An O atom (bonded to 2 Ga; 3.60 Å from the defect) at an O vacancy (charge 0; the missing O was bonded to 1 In and 2 Ga; nearest metals In at 1.4 Å, Ga at 1.5 Å, Ga at 2.5 Å, In at 3.4 Å and Ga at 3.6 Å) in amorphous In-Ga oxide (In:Ga = 1:5) was studied in HSE06 on r2SCAN geometries (remark: such values missed their lab check; a learned potential made the glass; the sign means little, as η is near 1), where its nuclear quadrupole coupling constant C_Q of ¹⁷O equals -4.78 MHz. O interstitial in an amorphous In-Zn mixed oxide (In:Zn = 2:1 by moles of metal) (site where the 0 charge state forms a peroxide anion, each O coordinated to two In, at 2.21 and 2.37 Å for one O and 2.18 and 2.18 Å for the other) was studied in HISS (remark: a learned potential made the glass; not checked against measurements, and a related check on crystals missed; one site in one model; includes a lasting rearrangement of the glass), where its trap depth E$_{c}$ − E$_{t}$ (0/2-) equals 1.07 eV and its trap level E$_{t}$ − E$_{v}$ (0/2-) equals 1.76 eV. Within RPBE//r2SCAN+rVV10, the etch step *Al + *OH + HF(g) + HF(g) → *Al-F + HF(g) + H2O(g) (HF turning OH into H2O, with a second HF as the proton's relay) on hydroxylated α-Al2O3(0001), with 15.3 bridging OH per nm² (1.37 nm² cell) (remark: not checked against measurements; a surface atom is also pulled from its site) is found to have an E$_{rxn}$, isolated reactants to isolated products of 0.87 eV and a ΔE from separated reactants to adsorbed products, prior to desorption of -0.04 eV. a 2-atom Mn cluster on hydroxylated monoclinic HfO$_{2}$($\bar{1}$11), with 2.3 terminal OH and 2.3 bridging OH per nm² (lowest-energy flat-lying configuration) was studied in r2SCAN+rVV10 (remark: may include a change of the surface itself), where its d$_{min}$(Mn-Mn) in the cluster equals 2.63 angstrom, its nearest-neighbour distance to surface O equals 2.08 angstrom, its Bader net charge on the supported cluster (positive = electron-deficient) equals 0.81 e, its m$_{s}$ of the cluster (Hirshfeld, net) equals 0.1 μB and its adhesion energy of the cluster to the support, without cluster relaxation energy (positive = attractive) equals 3.14 eV. an isolated HF molecule on unsupported graphene perforated by a one-ring, six-atom pore (at the bottom of the physisorption potential well) was studied in r2SCAN+rVV10 (remark: the molecule can also react with the sheet), where its vertical distance from the center of mass (COM) to the sheet's midplane equals 1.72 angstrom, its in-plane radial distance r of the center of mass from the defect center equals 0.36 angstrom, its angle between the line from the molecule's F to its H and the normal that points away from the sheet equals 143 degrees, its Bader charge of the molecule equals -0.05 e, its shortest H(molecule)–C(sheet) distance equals 2.26 angstrom and its F–H internuclear separation within the guest molecule equals 0.939 angstrom. The recoil ejection of Mg from the surface of bare MgO(100) modified by 2:1 F-for-O replacement (5.7/nm²) (kick along the outward normal to Mg, 3 Mg-O and 2 Mg-F bonds to the surface, 2.27 Å below the highest atom, 1.41 nm² cell at 0 K) was studied in HSE06 on r2SCAN geometries (remark: not checked against measurements), where its vertical dissociation energy for removing a neutral magnesium atom at fixed geometry equals 11.76 eV. Within HSE06 on r2SCAN geometries, MgZnO$_{2}$ in space group Pmc2₁ doped to 2.6×10²¹ cm⁻³ with W on the Mg sublattice (12.5% of sites) (ordered alloy, periodic dopants in charge state q = 0, undoped lattice parameters from r2SCAN, w/o SOC) (remark: not checked against measurements; the host is distorted throughout the cell) is found to have a calculated mean energy of the minority-spin in-gap impurity band above the valence band maximum of 2.70 eV, a calculated lowest energy of the in-gap impurity band in the minority-spin channel with respect to the valence band edge of 2.25 eV, a calculated top of the minority-spin in-gap impurity band relative to the VBM of 2.82 eV, an occupation of the minority-spin impurity band in the band gap of 100 %, a W-projected weight of the in-gap impurity band (minority spin) of 23 % and a degree of localisation of the minority-spin in-gap impurity band on the atoms neighbouring W of 16 %. A H$_{i}$-Y$_{Zr}$ pair in ordered Hf$_{0.5}$Zr$_{0.5}$O$_{2}$ (Pc) (polar orthorhombic phase, Hf and Zr in alternate (001) planes, charge -1, spin 1/2, about C1 symmetry, nucleus: Y with 7 O at 2.15 to 2.36 Å and 1 H at 2.69 Å, part of the defect, 5.09 Å from the atom with the most spin) was studied in DD-PBE0 on HSE06 geometries (remark: hardly checked against measurements for such a metal; this charge is never the stable one; the isotropic part lacks core polarization), where its isotropic part of the ⁸⁹Y hyperfine tensor equals 0.79 MHz and its Y-89 axial HFCC b (A∥ = a$_{iso}$ + 2b) equals -0.10 MHz. Interstitial Ru in 4H-SiC (P63mc) (net spin 0 μB at charge +2 and 1 μB at charge +1) was studied in HSE06 (remark: the carrier changes its orbital on the way; from an extrapolated curve; such barriers missed their lab check, and real ones can be far lower), where its classical e⁻ capture barrier (CCD curve crossing, q$_{initial}$ = +2) equals 0.56 eV. A Ga atom (bonded to 4 O; 3.45 Å from the defect) at an O vacancy holding one H (charge -1; as H on metal; the missing O was bonded to 2 In and 2 Ga; nearest metals Ga at 2.3 Å, In at 2.3 Å, Ga at 2.5 Å, In at 2.7 Å and Ga at 2.8 Å) in non-crystalline In-Ga oxide of metal composition In:Ga = 1:1 was studied in r2SCAN (remark: not checked against measurements; a learned potential made the glass; it may ionize in a larger cell; metals trap two of the electrons, and in HSE06 such forms are almost never as stable as charge +1; without the cell's charged background, about 0.2 eV higher per unit of positive charge; with the core hole its sign may differ), where its initial-state Ga 1s core-level binding energy shift relative to the Ga average in the defect-free film equals 0.25 eV and its initial-state Ga 1s core-level binding energy shift relative to the same atom in the defect-free structure equals -0.06 eV. Within harmonic transition-state theory on optB88-vdW//rev-vdW-DF2, the adsorbed-state conversion of Hf(NH$_{2}$)F into Hf(HF)(NH) on (100)-oriented HfN with hafnium/nitrogen surface termination (remark: the same calculation in rev-vdW-DF2 missed its lab check on barriers; the path's real top is probably higher; probably too high; only an estimate, as no saddle converged; a reactant or product has no intact minimum) is found to have a log10 of the forward rate coefficient in s⁻¹ at 200 °C of -15.4, a log10 of the forward rate coefficient in s⁻¹ at 300 °C of -10.1 and a log10 of the forward rate coefficient in s⁻¹ at 400 °C of -6.3. Within r2SCAN, an O atom (bonded to 3 In; 3.52 Å from the defect) at an O vacancy holding one H (charge +1; as H on metal; the missing O was bonded to 3 In; nearest metals In at 2.0 Å, In at 2.0 Å, In at 2.2 Å, Zn at 3.3 Å and In at 3.6 Å) in amorphous In-Zn oxide (In:Zn = 5:1) (remark: not checked against measurements; a learned potential made the glass; without the cell's charged background, about 0.2 eV higher per unit of positive charge; with the core hole its sign may differ) is found to have an initial-state O 1s core-level binding energy shift relative to the O average in the defect-free film of 0.01 eV and an initial-state O 1s core-level binding energy shift relative to the same atom in the defect-free structure of 0.07 eV. the surface reaction CH$_{3}$CH(CH$_{2}$)N_ads → CH$_{3}$CH(CH)N_ads + H_ads on CoSi$_{2}$(110), Co/Si termination was studied in optB88-vdW//rev-vdW-DF2 (remark: not checked against measurements), where its energy of reaction with all species adsorbed separately equals 0.02 eV. Within r2SCAN+rVV10, layered hexagonal (held flat) GaN with Be on 16.7% of the cation sites and Hf on 16.7% of the cation sites (stress-free, one quasi-random Ga32Be8Hf8N48 cell) is found to have a V per cation of 22.30 Å³ and an axial ratio of 1.437. An O atom (bonded to 2 In and 2 Zn; to 2 In and 1 Zn without the defect; 3.90 Å from the defect) at interstitial H (charge +1; as a hydroxyl; nearest metals Zn at 2.4 Å, Zn at 2.6 Å, Zn at 2.8 Å, Ga at 2.9 Å and In at 3.0 Å) in amorphous mixed oxide of indium, gallium and zinc in the atomic proportions 1:1:2 was studied in HSE06 on r2SCAN geometries (remark: such values missed their lab check; a learned potential made the glass; includes a lasting rearrangement of the glass), where its nuclear quadrupole coupling constant C_Q of ¹⁷O equals -2.07 MHz. Within harmonic transition-state theory on rev-vdW-DF2, the surface reaction Al(CH$_{3}$)$_{3}$(ads) + MoF$_{6}$(ads) → Al(CH$_{3}$)$_{3}$F(ads) + MoF$_{5}$(ads) on Mo(111) (remark: this method missed its lab check on barriers; the path may rise further; a lower minimum lies just before the saddle; only an estimate, as no saddle converged; further bonds break past the saddle) is found to have a log10 k$_{fwd}$ (s⁻¹ per site, unit coverages) at 200 °C of 9.5, a log10 k$_{fwd}$ (s⁻¹ per site, unit coverages) at 300 °C of 9.8 and a log10 k$_{fwd}$ (s⁻¹ per site, unit coverages) at 400 °C of 9.9. the decomposition of AlH(CH$_{3}$)$_{2}$* to Al(CH$_{3}$)$_{2}$* + H* over Al/Sc-terminated Al$_{3}$Sc(111) in the presence of coadsorbed N(CH$_{3}$)$_{2}$ (4.3 nm⁻²) (surface cell area 1.16 nm²) was studied in RPBE//rev-vdW-DF2 (remark: it binds differently on the clean surface), where its transition-state destabilization relative to the clean surface, both energies referenced to the gas (positive = less stable) equals 0.89 eV. N on O's site with added F near the interface of amorphous Al2O3 on amorphous InGaZnO4 (2.5 Å into the amorphous InGaZnO4 from interface 1) was studied in r2SCAN (remark: one site in one model; one charge is only metastable; the glass itself may hold the carrier; includes a wider rearrangement of the stack; an unsure charge correction; the same calculation in HSE06 missed its lab check), where its (+4/+3) charge transition level above the VBM of amorphous InGaZnO$_{4}$ equals 1.55 eV. Within r2SCAN, C trapped at a vacancy of B in HfB2 (P6/mmm) (C next to 3 B) (remark: not checked against measurements) is found to have an interstitial C–vacancy binding energy without zero-point correction (positive = attractive) of 6.10 eV and an E$_{bind}$(C_i–vacancy) incl. ZPE (attraction positive) of 6.15 eV. Ge on La's site next to Ge on La's site in hexagonal La2O3 (P-3m1) (charge +1, spin 1/2, about C1 symmetry, nucleus: O with 1 Ge at 1.79 Å and 2 La at 2.44 to 2.45 Å, 2.74 Å from the atom with the most spin) was studied in HSE06 (remark: this charge is never the stable one), where its local p-channel spin population (PAW-sphere projection) equals 0.033 electrons. The reaction O-Zr(MeCp)2(OMe)* + H2O → O-Zr(MeCp)2(OH)* + MeOH (co-reactant's ligand exchange; following O-H* + Zr(MeCp)2Me(OMe) → O-Zr(MeCp)2(OMe)* + CH4; the grafted Zr is bonded to one O of the surface) on α-cristobalite SiO2(101) with 4.9 single silanols per nm² (1.63 nm² cell) was studied in r2SCAN+rVV10, where its newly formed Zr–O bond distance in the final state equals 2.01 angstrom. A La$_{Zr}$-C$_{O}$ pair in m-ZrO$_{2}$ (charge +3, at a 3-fold site of O, C1 symmetry, local vibrational mode: the 2nd highest of 3, an asymmetric O-C-O stretch) was studied in r2SCAN (remark: its lab check passed, but had no case like this; the structure may be metastable in r2SCAN), where its change in harmonic wavenumber when the defect's carbon-12 atom is replaced by carbon-13 equals -30.5 cm^-1. C on Ge's site next to N on Ge's site in diamond-cubic Ge (Fd-3m) (at the measured lattice, charge -2, spin 1/2, about C1 symmetry, nucleus: Ge with 4 Ge at 2.45 to 2.54 Å, 5.61 Å from the atom with the most spin) was studied in PBEsol on HSE06 geometries (remark: probably depends on the cell's size), where its N↑ − N↓ in the atom's Voronoi cell equals 0.053 electrons. a freestanding Hf$_{0.5}$Zr$_{0.5}$O$_{2}$ membrane with (001) faces and 6 cation layers, derived from the polar oIII polymorph (Pca2_1) (polar along c, Hf and Zr alternating plane by plane, 1×2 supercell, 2 OH⁻ added to the positive end and 2 H⁺ added to the negative end of the polarization, 1 Ca replacing Hf and 1 missing O per 53 Å² cell, dopants placed in the outermost cation layer at the positive end) was studied in LDA on r2SCAN+rVV10 geometries (remark: not checked against measurements; includes a lasting rearrangement of the host; sensitive to the arrangement of H), where its doping-induced change in the vacuum level difference (positive polar surface minus negative polar surface) equals 0.78 eV.